First-principles data

[DFT (PBEsol)] Nb2TaPdSi4 (Pm): density = 8.051 g/cm³, mean distance to the nearest neighbour = 2.545 Å, lattice constant a = 5.336 Å, lattice constant b = 3.584 Å, lattice constant c = 6.431 Å, β of the conventional cell = 101.0 °